r²SCAN on HSE06 geometries run on 4H-carborundum (P63mc), substitutional vanadium on the silicon site adjacent to substitutional magnesium on the silicon site, 4H polytype, charge -2, spin 1/2, on the quasi-cubic site of Si and the quasi-cubic site of Si, about C1 symmetry, nucleus: Si with 4 C at 1.85 to 1.89 Å, 3.1 Å from the atom with the most spin (remark: the isotropic part lacks core polarization) finished: isotropic ²⁹Si hyperfine coupling a = -31.7 MHz, axial ²⁹Si hyperfine coupling b (A∥ = a + 2b) = -1.61 MHz
HSE06 run on diamond cubic elemental silicon (Fd-3m), interstitial cobalt, charge 0, spin 1/2, about D3d symmetry, nucleus: Si with 4 Si at 2.35 to 2.36 Å, 3.55 Å from the atom with the most spin, mean of 6 alike (remark: not HSE06's ground state; the isotropic part lacks core polarization) finished: isotropic ²⁹Si hyperfine coupling a = -1.72 MHz, axial ²⁹Si hyperfine coupling b (A∥ = a + 2b) = -0.61 MHz
HSE06 run on low quartz (silicon(IV) oxide), substitutional tin on the silicon site adjacent to substitutional gallium on the silicon site, charge 0, spin 1/2, about C1 symmetry, nucleus: Si with 4 O at 1.60 to 1.62 Å, 4.68 Å from the atom with the most spin (remark: the isotropic part lacks core polarization) finished: isotropic ²⁹Si hyperfine coupling a = 0.65 MHz, axial ²⁹Si hyperfine coupling b (A∥ = a + 2b) = -0.11 MHz